First-principles data

At the HSE06+D3(BJ) level, SOI2 [P2_1/m, no. 11] (on the lattice of SOBr2) shows a calculated smallest direct gap of 1.813 eV.
At the DFT (LDA) level, hexagonal-diamond Ge (-2% uniaxial strain along [1-100]) shows a calculated band gap of 0.00 eV.